First-principles data

Formula; Space group; Case; Method; Substitution energy [eV]
tetragonal strontium titanium trioxide; I4/mcm, #140; Ba_Ti defect, 1-in-8 replacement; r2SCAN; 10.85